## clean Ti-terminated TiN(111) surface with an adsorbed Cu_4 cluster, most stable of the structures adsorbed flat
DFT-PBEsol results
remark: the slab's magnetism may be an artefact
smallest Cu-Cu separation within the cluster: 2.52 Å
shortest distance to a surface Ti atom: 2.41 Å
overall charge state of the cluster from Bader charge analysis: -2.23 e
net spin magnetisation of the cluster by Hirshfeld partitioning: 0.0 μ_B
E<sub>adh</sub>, frozen free-cluster reference (positive = bound): 9.98 eV

## gaseous RuOF3, name: trifluorooxoruthenium
r2SCAN-D4//ωB97X-D3(BJ) results
remark: not checked against measurements
vertical ionization potential: 10.65 eV
adiabatic IP: 10.45 eV
vertical electron affinity: 2.37 eV